| Compound | Space group | Method | Result |
|---|---|---|---|
| Ca<sub>7</sub>NiIr<sub>2</sub>O<sub>12</sub> | R32 | r2SCAN+U | rms vibrational amplitude of calcium in the c direction at 298 K 0.078 Å; √⟨u_⊥c²⟩ of Ca at 298 K 0.084 Å; rms vibrational amplitude of nickel in the c direction at 298 K 0.070 Å; √⟨u_⊥c²⟩ of Ni at 298 K 0.104 Å; rms vibrational amplitude of iridium in the c direction at 298 K 0.052 Å; √⟨u_⊥c²⟩ of Ir at 298 K 0.061 Å |
| Ag<sub>3</sub>Mg<sub>2</sub>SbO<sub>6</sub> | P3<sub>1</sub>12 | r2SCAN | rms vibrational amplitude of silver in the c direction at 298 K 0.069 Å; √⟨u_⊥c²⟩ of Ag at 298 K 0.111 Å; rms vibrational amplitude of magnesium in the c direction at 298 K 0.088 Å; √⟨u_⊥c²⟩ of Mg at 298 K 0.071 Å; rms vibrational amplitude of antimony in the c direction at 298 K 0.062 Å; √⟨u_⊥c²⟩ of Sb at 298 K 0.060 Å |
| SrCaPb | Pnma | r2SCAN | root mean square displacement (RMSD) of Pb along the crystallographic a axis at 298 K 0.116 Å; Pb rms displacement from equilibrium along b, ⟨u_b²⟩^(1/2), at 298 K 0.107 Å; rms vibrational amplitude of lead in the c direction at 298 K 0.111 Å |
| KCrO2 | R-3m | r2SCAN+U | rms vibrational amplitude of potassium in the c direction at 298 K 0.087 Å; √⟨u_⊥c²⟩ of K at 298 K 0.087 Å; rms vibrational amplitude of chromium in the c direction at 298 K 0.060 Å; √⟨u_⊥c²⟩ of Cr at 298 K 0.055 Å; rms vibrational amplitude of oxygen in the c direction at 298 K 0.069 Å; √⟨u_⊥c²⟩ of O at 298 K 0.067 Å |